r²SCAN gives a (210) slab of Ta₂BeB₂ (space group P4/mbm) a surface formation energy of 2.74 J m⁻². HSE predicts that Li₂AgTaTe₄ (space group P4̄2m) (temperature: 300) has a HSE06 κph(300 K) along the crystallographic c axis from the Peierls–Boltzmann equation of 2.69 W/m·K. r²SCAN gives Ba₃Al₇Si₁₆ (space group P4̄3n) a reflectivity at 58.4 nm (TDDFT) of 2.9 %, a reflectivity at 30.4 nm (TDDFT) of 0.21 %, an attenuation length at a wavelength of 58.4 nm from time-dependent DFT of 32.2 nm and an attenuation length at a wavelength of 30.4 nm from time-dependent DFT of 177.1 nm. r²SCAN predicts that the (110) surface of LiAl2NbN4 (space group Pmn21) has a valence band maximum below the vacuum level of 5.57 eV.